First-principles data

V_O near the amorphous-Al2O3/SnO(001) interface (z = 2.6 Å into a-Al2O3 (z = 0 at interface 2), bonding neighbors: 3 Al) was studied in HSE06+D3(BJ) (remark: one site in one model; one charge is only metastable; this method missed its lab check), where its E_t − E_v (+1/0), SnO equals -0.24 eV, its thermodynamic transition level (+1/0), energy below the conduction band edge of SnO equals 0.49 eV, its E_t − E_v (+1/0), a-Al2O3 equals 3.12 eV and its E_CBM(a-Al2O3) − ε(+1/0) equals 2.32 eV.